RP-phase Sr₃Ti₂O₇ with 1 Pb_Sr per 2 f.u., stress-free, space group P1, the ideal Ruddlesden-Popper cell's axes a ≤ b
functional: PBEsol on r²SCAN+rVV10 geometries
remark: not checked against measurements
average BEC of Sr along a: 2.48 e
bb component of the Born effective charge tensor averaged over Sr sites: 2.49 e
average c-axis Born charge of strontium: 2.66 e
average BEC of Pb along a: 3.34 e
bb component of the Born effective charge tensor averaged over Pb sites: 3.24 e
average c-axis Born charge of lead: 3.98 e